At the HSE06 on r2SCAN geometries level, a Zn atom (bonded to 3 O at 1.86 to 1.87 Å) in low-density non-crystalline InGaZnO4 (mass density 4.75 g/cm³) (pristine structure from quench run 1) (remark: such values missed their lab check; a learned potential made the glass) shows a quadrupole coupling C_Q of ⁶⁷Zn of 58.2 MHz.